DFT results

PBEsol ΔSCF on r²SCAN geometries run on InGaZnO4 (#10), pair made of an O self-interstitial and W at the In position, Ga and Zn ordered in rows, charge +3, on the In site with 6 O at 2.17 to 2.23 Å and the O site with 1 Ga at 1.94 Å and 3 In at 2.21 to 2.23 Å, atom: O with 1 O at 1.44 Å and 1 W at 2.01 Å, part of the defect (remark: such values missed their lab check) finished: O 1s core-level binding energy shift relative to the average over O sites in the perfect crystal = 2.76 eV
PBEsol + Landauer transport run on the C11b MoSi2(110) / about 10 Å of melt-quenched TiN / C11b MoSi2(110) junction, the lowest in energy of 3 small samples, listed from the bottom up, close-packed rows parallel (remark: the same calculation in r2SCAN missed its lab check on sharp joins of pure metals; a learned potential made the glass; sensitive to the cell, as the crystal has few channels) finished: AR = 18.7 fΩ m², average electron reflection coefficient = 69.6 %, conductance per area from the Landauer formula = 0.03718 ×10¹⁵ S/m²
detailed balance with unit sticking on r²SCAN+rVV10//rev-vdW-DF2 run on Cu(P(CH3)3)Cp adsorbed on Al-terminated θ-CuAl2(001) (remark: the same calculation in rev-vdW-DF2 missed its lab check on binding energies) finished: log10(kd/s⁻¹) for desorption at 200 °C = -0.4, log10(kd/s⁻¹) for desorption at 300 °C = 2.7, log10(kd/s⁻¹) for desorption at 400 °C = 4.9
DFT (r2SCAN) run on Ge, interstitial Cr atom, ground-state structure at each charge state q finished: triply degenerate eigenvalue of the elastic dipole tensor (q = +1, EF = Ev, > 0 for dilatation of the crystal) = 6.0 eV
HSE06 (relaxed in HSE06) run on interstitial O in amorphous In-Ga-Zn oxide (In:Ga:Zn = 5:1:3), at a site where it rests at charge 0 as a peroxide ion, with O bonded to Ga at 1.92 Å, In at 2.46 Å, In at 2.61 Å, and O bonded to Zn at 2.11 Å, In at 2.15 Å (remark: a learned potential made the glass; not checked against measurements, and a related check on crystals missed; one site in one model) finished: effective electron–electron correlation energy U = -0.40 eV
DFT (r2SCAN) run on Si at the coincidence interface of Ir(111) with Si-terminated 3C-SiC(111), one solute atom per 0.77 nm², matched at 4:3 surface cells, rotated by 30°, SiC strained by 1.9% and 1.9% (remark: this method missed its lab check; an idealized interface, with no sites tried inside the SiC; the conductor would break within itself first; includes a transfer of charge that parted faces wouldn't have) finished: solute-induced change in the work of separation per solute atom in the Rice-Wang model, solute on the SiC side after fracture (negative = embrittling) = 0.24 eV, change in Griffith work of interfacial separation due to the solute, per unit area, solute on the SiC free surface after cleavage = 0.05 J/m²
rev-vdW-DF2 run on the reaction Rh(PF3)2* → Rh(PF3)* + PF3* on Si-terminated MnP-type RhSi(011) (axes b < a < c) (remark: this method missed its lab check) finished: barrier height from the adsorbed reactant to the transition state = 1.40 eV
B2GP-PLYP-D3(BJ)//ωB97X-D3(BJ) run on gaseous RhOF2, name: difluorooxorhodium finished: E_elec(S = 3/2) − E_elec(S = 1/2) = 1.01 eV
LAK on r²SCAN geometries run on amorphous In-Ga-Zn oxide (In:Ga:Zn = 4:2:3), O atom (neighbours Zn at 2.00 Å (which has 4 O), In at 2.19 Å (5 O), In at 2.21 Å (4 O), In at 2.23 Å (6 O); 3.14 Å from the defect) at an O vacancy (charge +1; the missing O was bonded to 1 In and 2 Ga; nearest metals Ga at 1.8 Å, In at 1.9 Å, Ga at 2.9 Å, In at 3.0 Å and Zn at 3.3 Å) (remark: a learned potential made the glass; this form is never the stable one in HSE06) finished: s contribution to the local spin moment in the PAW sphere = 0.004 electrons, p-electron spin moment of the atom within its PAW sphere = 0.052 electrons
DD-r²SCAN run on GaAs, B at the As position, ground-state structure at each charge state q finished: relaxation volume ΔV_rel of the 0 charge state = -18.1 Å^3, biaxial strain coefficient of the formation energy, (001) plane, tensile strain positive, charge state q = 0 = 97 meV/%, strain derivative of the defect formation energy for uniaxial stress along [110] (tensile strain positive), charge state 0, minimum over defect orientations = 6 meV/%, strain sensitivity of the defect formation energy under [110] uniaxial tensile stress, signed maximum over orientations (q = 0) = 89 meV/%
DFT (r2SCAN) run on Hf5Rh2In4 (#55), relaxed using the r2SCAN functional, c the shortest axis and b the longest finished: specific Sharvin conductance, (001) plane = 0.363 ×10¹⁵ S/m², specific Sharvin conductance, (100) plane = 0.124 ×10¹⁵ S/m², specific Sharvin conductance, (010) plane = 0.0769 ×10¹⁵ S/m², specific Sharvin conductance, (110) plane = 0.118 ×10¹⁵ S/m², specific Sharvin conductance, (101) plane = 0.337 ×10¹⁵ S/m², specific Sharvin conductance, (011) plane = 0.357 ×10¹⁵ S/m²
r²SCAN ΔSCF run on amorphous ternary oxide containing indium and zinc in a mole ratio of 5 to 1, In atom (with a share of the trapped electrons; neighbours O at 2.15, 2.17, 2.24, 2.24 and 2.62 Å; nearest metal In at 2.76 Å; 2.96 Å from the defect) at interstitial H (charge -1; as a hydroxyl; nearest metals In at 2.5 Å, In at 2.6 Å, In at 2.6 Å, In at 2.7 Å and In at 3.0 Å) (remark: not checked against measurements; a learned potential made the glass; it may ionize in a larger cell; metals trap two of the electrons, and in HSE06 such forms are almost never as stable as charge +1; includes a lasting rearrangement of the glass; without the cell's charged background, about 0.2 eV higher per unit of positive charge) finished: In 3d core-level shift (CLS) from the mean In binding energy in the pristine film = -0.25 eV
HSE06 ΔSCF on r²SCAN+rVV10 geometries run on a-Al2O3 functionalized with OH at 7.2 groups/nm², C atom (bonded to 3 H and C) of intact adsorbed BuNH2, adsorbed at an areal density of 0.90/nm² (remark: not checked against measurements; one small patch, and a learned potential made the glass; the surface is metastable, as it has a lower form) finished: core-level C 1s binding-energy shift (relative to C bonded to 3 H and C in gaseous BuNH2) = -0.37 eV
harmonic transition-state theory on rev-vdW-DF2 run on the reaction Zn(C2H5)(hfac)* → Zn(hfac)* + C2H5* on Ir(111), hfac: hexafluoroacetylacetonate (remark: this method missed its lab check on barriers) finished: log10 of the forward rate constant in s⁻¹ at 200 °C = 11.2, log10 of the forward rate constant in s⁻¹ at 300 °C = 11.4, log10 of the forward rate constant in s⁻¹ at 400 °C = 11.6, lg(k_rev/s⁻¹) at 300 °C, site-normalised, unit coverages = 8.4, log10 of the fraction of gas-phase collisions with the surface that lead to reaction at 300 °C = 0.0
rev-vdW-DF2 run on volatilization of 2 formula units of crystalline MoOF4 as one Mo2F8O2 molecule, chain structure, P21/c, Z = 8 (primitive cell) (remark: this method missed its lab check on differences between like compounds; this functional's sublimation energies depend on the pseudopotentials) finished: sublimation energy at 0 K without ZPE = 74.0 kJ/mol, sublimation enthalpy ΔH_sub at 298 K = 69.1 kJ/mol
r²SCAN-D4//ωB97X-D3(BJ) run on gas-phase dissociation Ni(MeCp)H → Ni(MeCp) + H (remark: not checked against measurements) finished: D_0 = 3.21 eV
transition-state theory on r²SCAN+rVV10 run on amorphous SiCN:H with a hydrogen content of 21 at.% (simulation cell Si46N32C26H28), one He atom, bottleneck ring of one model cell (6 Si, 4 C, 2 N), center-to-nearest-atom distance 1.35 Å in the undisturbed glass, minimum contact distance 1.80 Å (He···H) (remark: not checked against measurements; the glass is a bond-switching model; uncertain by an order of magnitude or more; a real film may be far more permeable) finished: log10 permeability coefficient (mol m⁻¹ s⁻¹ Pa⁻¹) for that cell at 25 °C, dilute gas = -35.8, log10 permeability coefficient (mol m⁻¹ s⁻¹ Pa⁻¹) for that cell at 200 °C, dilute gas = -27.6, log10 permeability coefficient (mol m⁻¹ s⁻¹ Pa⁻¹) for that cell at 400 °C, dilute gas = -23.4
ωB97M-V//ωB97X-D3(BJ) run on gas-phase dissociation TaCl5(NCMe)⁻ → TaCl4(NCMe) + Cl⁻, NCMe: acetonitrile (remark: not checked against measurements) finished: reaction energy for dissociation at 0 K = 2.14 eV
DFT (PBEsol) run on hydroxylated (101) face of α-cristobalite SiO2 with 4.9 OH nm⁻² present as single silanols, band of the Si-O stretch of OH bonded to Si (mixed with the motion of the slab's own bonds; bend of OH bonded to Si; 3 modes per cell) at the reacting site after the step Hf-O-H* + HfCl4 → Hf-O-HfCl3* + HCl (earlier: HfCl4 binds at O-H and loses Cl as HCl, then H2O replaces the grafted group's Cl with OH, releasing HCl (three times)), in-plane cell area of 1.6 nm² (remark: such values missed their lab check in r2SCAN+rVV10; the product may have lower forms) finished: intensity-weighted mean harmonic frequency = 960 cm⁻¹
DFT (r2SCAN) run on amorphous ternary oxide containing indium and gallium in a mole ratio of 1 to 5, O atom (bonded to 3 Ga; 3.24 Å from the defect) at interstitial H (charge +1; as a hydroxyl; nearest metals Ga at 2.4 Å, Ga at 2.6 Å, In at 2.7 Å, Ga at 2.9 Å and Ga at 3.6 Å) (remark: not checked against measurements; a learned potential made the glass; without the cell's charged background, about 0.2 eV higher per unit of positive charge; with the core hole its sign may differ) finished: initial-state O 1s binding energy relative to the average for oxygen in the defect-free film = 0.15 eV, O 1s BE shift (initial state only, same atom, defective minus pristine) = 0.04 eV
DFT (r2SCAN) run on α-Ti (#194), substitutional Re impurity (remark: the same calculation in PBEsol missed its lab check) finished: lowest eigenvalue of the elastic dipole tensor (positive for lattice expansion) = -9.5 eV, P2, elastic dipole tensor eigenvalue with P1 ≤ P2 ≤ P3 (positive for expansion) = -3.9 eV, maximum eigenvalue of the elastic dipole tensor Pij (positive = expansive) = 4.2 eV
DFT (PBEsol) run on MgO, B at the Mg position, q = 0, 1 unpaired e⁻, off-site B finished: B self-force constant along the softest principal axis = 16.3 eV/Å², B self-force constant in the principal direction of intermediate stiffness = 18.0 eV/Å², largest eigenvalue of the on-site force-constant matrix of B = 18.0 eV/Å²
DFT (PBEsol) run on wurtzite-type BeO with zinc substituted on 50% of the cation sites, cell and ions relaxed to zero stress, single Be24Zn24O48 SQS cell (remark: not checked against measurements) finished: lattice constant a = 2.969 Å, lattice constant c = 4.772 Å
rev-vdW-DF2 run on reaction Ti(NH3)(Cp)* → Ti(NH3)* + (Cp)* on N/Ti-terminated TiN(100) (remark: this method missed its lab check) finished: barrier height from the adsorbed reactant to the transition state = 1.99 eV
DFT (r2SCAN) run on YAG (Y3Al5O12) (Ia-3d), W on Al's site, on the 16a site with 6 O neighbours at a mean 1.92 Å (remark: the spin is unsure) finished: local magnetic moment on the W atom in charge state +1, within its PAW sphere = 1.69 μB, local magnetic moment on the W atom in charge state 0, within its PAW sphere = 2.50 μB, local magnetic moment on the W atom in charge state -1, within its PAW sphere = 1.91 μB
HSE06 (partly with r²SCAN force constants) + T-matrix and Boltzmann transport run on 4H-SiC, Mg at the C position, 4H, C(k) site, q = 0, Mg relaxes off-site to a geometry resembling Mg_i–V_C, direction-averaged (remark: the same calculation in r2SCAN missed its lab check; from a small supercell, whose images affect the defect strongly) finished: concentration of defects at which the phonon thermal conductivity at 300 K falls by 10% = 2.3e+18 per cm³, concentration of defects at which the phonon thermal conductivity at 300 K falls by 50% = 3.8e+19 per cm³
HSE06 ΔSCF on r²SCAN+rVV10 geometries run on Si0.5Ge0.5(100) with all dimers as OH–Si–Ge–H, alternating in orientation along the row, N atom (in C6H18HfN3; bonded to 2 C and Hf; one of 3 alike) of the adsorbed product of the step O-H* + Hf(NMe2)4 → O-Hf(NMe2)3* + HNMe2, adsorbed at an areal density of 0.82/nm² (remark: not checked against measurements; one random arrangement of the alloy; the product may have lower forms) finished: N 1s binding energy shift relative to N bonded to 2 C and one Hf in gas-phase TDMAH = -0.55 eV
r²SCAN+rVV10 run on polar orthorhombic (Pca21) ZrO2 with Mg on 3.12% of the cation sites and compensating vacancies on 1.56% of the O sites, (001) film at +3% biaxial strain, one quasi-random Zr31MgO63 cell, uniform polarization reversal with oxygen crossing the cation planes, through Pbcm finished: mean anion shift relative to the cation sublattice = 0.783 Å, average effective charge carried by an anion during switching = -2.07 e
rev-vdW-DF2 run on the reaction CH3CH(CH3)NC(CH3)(O)NC(CH3)CH3* → CH3CH(CH3)NC(CH3)O* + CH3C(CH3)N* on Co(0001) (remark: not checked against measurements) finished: reaction energy for separately adsorbed reactants and products = -1.86 eV
PBE0-D3(BJ)/SMD//B3LYP-D4 run on NH4⁺-assisted Si–O cleavage by aqueous HF2⁻ in the Si(OSiH3)3-OH model of SiO2, microsolvated by 3 additional H2O, c(preassociated etchant) = 1 mol/L, associative path (remark: this method missed its lab check) finished: G_rel of the product complex (25 °C, reference: infinitely separated reactants) = 11.5 kJ/mol
r²SCAN-D4//PBE0-D3(BJ) run on the gas-phase reaction AsI3 + H2O → AsI2(OH) + HI (remark: not checked against measurements; the barrier from the reactants' complex may be much higher) finished: ΔH^‡ at 298 K for one step, referenced to isolated reactants = 59.1 kJ/mol
detailed balance with unit sticking on rev-vdW-DF2 run on adsorbed SiH2Cl2 on the Si-terminated (011) facet of PtSi (axes chosen so that b < a < c) (remark: this method missed its lab check on binding energies) finished: log10(kd/s⁻¹) for desorption at 200 °C = 12.4, log10(kd/s⁻¹) for desorption at 300 °C = 12.9, log10(kd/s⁻¹) for desorption at 400 °C = 13.2